Computed values

[HSE06] RbLi2AcBiSb (C2/m): volume = 32.8 A^3/atom